DFT results

PET-OMat-S (machine-learned potential) predicts that tetragonal Y$_{2}$VPO$_{8}$ [I$\bar{4}$m2, No. 119] (-2% biaxial strain in the (001) plane) has an energy relative to the unstrained cell of 7.482 meV/atom and a mean in-plane stress, positive in tension of -4.826 GPa. GGA-PBEsol gives a nanosheet of tungsten disulfide (-0.75% uniaxial strain in its plane, at right angles to a shortest lattice vector) an energy relative to the unstrained cell of 0.698 meV/atom and a uniaxial stress, positive in tension of -1.067 N/m. GGA-PBEsol gives AuCuSn2 [P-3m1] (-3.6% uniaxial strain along [0001]) (remark: doubtful) an energy relative to the unstrained cell of 13.72 meV/atom. GFN1-xTB (tight binding) gives tetragonal CoNiSi$_{4}$ [P4/mmm, No. 123] (+1.5% biaxial strain in the (001) plane) an energy relative to the unstrained cell of 2.442 meV/atom and a mean in-plane stress, positive in tension of 2.003 GPa. revPBE+D3 gives InAlO3 [Cm] (-1% biaxial strain in the (001) plane) an energy relative to the unstrained cell of 1.297 meV/atom and a mean in-plane stress, positive in tension of -1.845 GPa. MACE-MPA-0 (machine-learned potential) predicts that monoclinic Ti$_{8}$Si$_{5}$Ge$_{3}$ [C2/m, No. 12] (-1% biaxial strain in the (100) plane) (remark: doubtful) has an energy relative to the unstrained cell of 0.802 meV/atom and a mean in-plane stress, positive in tension of -0.906 GPa. PET-OMAD-S (machine-learned potential) predicts that hexagonal HfZrN$_{2}$ [P$\bar{6}$m2, No. 187] (-3% biaxial strain in the (0001) plane) has an energy relative to the unstrained cell of 35.04 meV/atom and a mean in-plane stress, positive in tension of -16.39 GPa. HSEsol predicts that a sheet of BN (-2.4% uniaxial strain along a shortest lattice vector) (remark: doubtful: it includes the strain energy of another functional's geometry) has an energy relative to the unstrained cell of 4.099 meV/atom. GGA-PBEsol gives orthorhombic CoCu$_{3}$ [Pmmm, No. 47] (+2% biaxial strain in the (001) plane) (remark: doubtful) an energy relative to the unstrained cell of 8.740 meV/atom. MACE-MPA-0 (machine-learned potential) gives monoclinic Cd$_{4}$ZnTe$_{5}$ [Cm, No. 8] (-0.5% biaxial strain in the (001) plane) an energy relative to the unstrained cell of 0.252 meV/atom and a mean in-plane stress, positive in tension of -0.230 GPa. SevenNet-0 (machine-learned potential) predicts that monoclinic InAl$_{3}$P$_{2}$As$_{2}$ [Pm, No. 6] (+1.6% biaxial strain in the (001) plane) has an energy relative to the unstrained cell of 4.895 meV/atom and a mean in-plane stress, positive in tension of 2.062 GPa. MACE-MPA-0+D3(BJ) (machine-learned potential) gives rhombohedral In$_{2}$Ga$_{2}$AlSb$_{5}$ [R3m, No. 160] (+0.75% biaxial strain in the (0001) plane) an energy relative to the unstrained cell of 1.089 meV/atom and a mean in-plane stress, positive in tension of 0.739 GPa. non-SCC DFTB+LJ (tight binding) predicts that a nanosheet of molybdenum disulfide (+1.5% uniaxial strain in its plane, at right angles to a shortest lattice vector) has an energy relative to the unstrained cell of 2.971 meV/atom and a uniaxial stress, positive in tension of 2.043 N/m. PET-MAD-S 1.6 (machine-learned potential) predicts that cubic Cs$_{2}$YAgF$_{6}$ [Fm$\bar{3}$m, No. 225] (+3% biaxial strain in the (110) plane) has an energy relative to the unstrained cell of 5.725 meV/atom and a mean in-plane stress, positive in tension of 1.472 GPa. PET-OMat-S (machine-learned potential) gives rhombohedral magnesium metastannate [R32, No. 155] (-2.4% uniaxial strain along [11-20]) an energy relative to the unstrained cell of 4.036 meV/atom and a uniaxial stress, positive in tension of -4.543 GPa. Buckingham (force field) predicts that anatase TiO2 [I41/amd] (+2% biaxial strain in the (001) plane) has an energy relative to the unstrained cell of 11.63 meV/atom and a mean in-plane stress, positive in tension of 7.950 GPa.